Task: estimate the PBE0-D3(BJ)/SMD//B3LYP-D4 result for the reaction of OH⁻(aq) with the low-k SiOCH model cluster Si(CH3)2F-OSiH3 that cleaves the Si–O bond (3 additional explicit water molecules, 1 M etchant, associative mechanism) (remark: this method missed its lab check; the change with temperature is unreliable).
Answer: log10 of the reaction rate per bond in 1/s from the Eyring equation at 80 °C with 1 M etchant 3.3

Q: What does r²SCAN+rVV10 give for an orthorhombic (Pca2_1) Hf0.5Zr0.5O2(001) ferroelectric capacitor with W(110) electrodes at zero bias (8-cation-layer monodomain film, cation-ordered, biaxially strained by -1%, sharp interfaces, bcc W electrodes strained to the film lattice, P referenced to cubic fluorite) (remark: not checked against measurements)?
A: The P⊥(mid-film)/P⊥(bulk) is 105 %.

Q: What does r²SCAN give for monolayer NbOI2 in the NbOI2-type structure (coherent single-domain switching under +2% biaxial strain, lattice vectors fixed) (remark: not checked against measurements)?
A: The switching barrier is 96.34 meV per 8-atom cell.

Q: What does r²SCAN ΔSCF on HSE06 geometries give for a Si atom (bonded to 2 O at 1.59 to 1.62 Å and 2 N at 1.73 Å; bonded to the added O; 3.5 Å into the amorphous Si2N2O from the interface) at a Si dangling bond (backed by two N and one O) with added OH (charge 0; 3.9 Å into the amorphous Si2N2O from the interface) in a stack of Si2N2O/Si(001) stack (remark: atoms' shifts narrowly missed their lab check; one small model of the interface; the frozen core made Si's shifts 12% too large in test molecules; includes this model's interface dipole)?
A: The BE(Si 2p) − mean BE(Si 2p inside defect-free Si) is 2.77 eV.

Task: estimate the PBE0-D3(BJ) result for the gas-phase reaction HCHO → CO + H2.
Answer: magnitude of the imaginary frequency at the transition state 1905 cm^-1, shortest C-H distance in the transition state (breaking bond) 1.100 Å, longest C-H distance in the transition state (breaking bond) 1.650 Å and H–H distance at the transition state (forming bond) 1.277 Å

Task: estimate the optB88-vdW//r²SCAN+rVV10 result for tricarbonyl(cycloheptatriene)molybdenum adsorbed on a full inhibitor layer of 3-hexyne (bound by hexyne → C6H9* + ½ H2; 3.4 per nm²) on bare tungsten(110) (cell footprint 1.48 nm²) (remark: not checked against measurements).
Answer: adsorption energy for molecular (undissociated) adsorption, negative if favourable -0.74 eV

Q: What does r²SCAN give for V_CoV_Si in cobalt disilicide [Fm-3m] (remark: not checked against measurements)?
A: The migration activation volume is -1.1 Å^3 and the magnitude of the imaginary frequency at the saddle point is 5.3 THz.

Task: estimate the optB88-vdW//rev-vdW-DF2 result for the CCHCH2CCCHCHC* fragmentation step giving CCH2CHC* + CCHCHC* on an Ru(0001) slab (remark: the same calculation in rev-vdW-DF2 missed its lab check; close to its periodic image, so may depend on the cell's size).
Answer: activation barrier relative to the adsorbed reactant 0.92 eV